- Ti2NbIn (P4/mmm), (110) surface, 9.4 Å film: r²SCAN+SOC work function 4.4 eV
- hexagonal AgScGe (P-6m2), (11-20) slab, film 10.8 angstroms in thickness: HISS calculated band gap 0.0 eV